Simulation summary

Crystal	Method	Result
Ta(110) deposited on ScAl3N4(010) [wurtzite (11-20)]	r²SCAN+rVV10	shortest interfacial contact distance 2.01 Å; interface dipole 2.12 eV
SrGa2Te4(010) deposited on Si(111)	r²SCAN+rVV10	shortest interfacial contact distance 2.66 Å
SrTe(100) deposited on Si(111)	r²SCAN+rVV10	shortest interfacial contact distance 2.73 Å
Ca2Ga2O5(010) deposited on BiAlO3(11-20)	r²SCAN+rVV10	shortest interfacial contact distance 1.85 Å
P4/mmm FePt(001) on R-3m CuCrO2(1-102)	r²SCAN+rVV10	shortest interfacial contact distance 1.92 Å; interface dipole 0.611 eV
P4/mmm FePd(101) on P42/n Ag4SiO4(110)	r²SCAN+rVV10	shortest interfacial contact distance 2.05 Å; interface dipole 0.751 eV
Ru(10-10) deposited on KN3(112)	r²SCAN+rVV10	shortest interfacial contact distance 2.14 Å; interface dipole 2.64 eV
Al(111) deposited on SrTe(100)	r²SCAN+rVV10	shortest interfacial contact distance 2.90 Å; interface dipole 0.796 eV
Cu3Al(001) deposited on RbI(100)	r²SCAN+rVV10	shortest interfacial contact distance 2.86 Å; interface dipole 1.31 eV
Fm-3m Ir(111) on R-3m Bi2Te2Se(0001)	r²SCAN+rVV10	shortest interfacial contact distance 2.56 Å; interface dipole 1.03 eV
LaRh(111) deposited on Si2CN4(100)	r²SCAN+rVV10	shortest interfacial contact distance 2.31 Å; interface dipole -1.72 eV
Fm-3m ZrC(100) on P-4m2 Ga2AsP(100) [zincblende (110)]	r²SCAN+rVV10	shortest interfacial contact distance 1.84 Å; interface dipole 0.0290 eV
Fm-3m TiC(100) on P21/c NdCuS2(110)	r²SCAN+rVV10	shortest interfacial contact distance 1.81 Å; interface dipole 0.459 eV
P6/mmm LaGa2(10-11) on Pbam PbZrO3(100)	r²SCAN+rVV10	shortest interfacial contact distance 2.18 Å; interface dipole 0.130 eV
hexagonal La(0001) deposited on SrZn2As2(10-11), fit 3	r²SCAN+rVV10	shortest interfacial contact distance 2.91 Å; interface dipole 0.417 eV
Pm-3m ScAl3(111) on P-3m1 HfSe2(0001)	r²SCAN+rVV10	shortest interfacial contact distance 2.79 Å; interface dipole -0.658 eV
LaN(100) deposited on Cu2ZnSnS4(001), fit 2	r²SCAN+rVV10	shortest interfacial contact distance 1.95 Å
Sn(110) deposited on La2Hf2O7(110)	r²SCAN+rVV10	shortest interfacial contact distance 2.14 Å; interface dipole 1.64 eV
Fm-3m Au(111) on R-3m RbLuO2(0001)	r²SCAN+rVV10	shortest interfacial contact distance 3.34 Å; interface dipole 3.72 eV
I4/m Zr5Te4(110) on I41md TaAs(001)	r²SCAN+rVV10	shortest interfacial contact distance 2.66 Å; Φ(film) − Φ(substrate) -0.598 eV
Fm-3m Rb2Te(110) on Fd-3m Si(100), fit 4	r²SCAN+rVV10	shortest interfacial contact distance 2.57 Å; interface dipole -2.38 eV
TiC(100) deposited on CaMg2As2(0001)	r²SCAN+rVV10	shortest interfacial contact distance 2.02 Å; interface dipole 2.16 eV
P63/mmc MnSb(10-10) on Ia-3 La2O3(110)	r²SCAN+rVV10	shortest interfacial contact distance 1.92 Å; interface dipole 2.78 eV
AgInSe2(110) deposited on SiO2(100) (P4_12_12)	r²SCAN+rVV10	shortest interfacial contact distance 2.06 Å
LuPd(100) deposited on c-BN(110)	r²SCAN+rVV10	shortest interfacial contact distance 2.19 Å; interface dipole -1.10 eV
LaPb3(110) deposited on CdGeAs2(110)	r²SCAN+rVV10	shortest interfacial contact distance 2.83 Å; interface dipole -1.34 eV
Si(100) deposited on cubic C(100), fit 4	r²SCAN+rVV10	shortest interfacial contact distance 1.89 Å
Ta(100) deposited on Sr3SiO5(101)	r²SCAN+rVV10	shortest interfacial contact distance 1.95 Å; interface dipole 2.36 eV
Al(111) deposited on V2O5(001)	r²SCAN+rVV10	shortest interfacial contact distance 1.76 Å; interface dipole -3.13 eV
fcc Co(100) deposited on NdAlO3(01-12)	r²SCAN+rVV10	shortest interfacial contact distance 2.01 Å
Al(100) deposited on ScVO4(101)	r²SCAN+rVV10	shortest interfacial contact distance 1.85 Å; interface dipole 0.745 eV
Ti2AlN(0001) deposited on GaTe(20-1)	r²SCAN+rVV10	shortest interfacial contact distance 2.58 Å; interface dipole 0.383 eV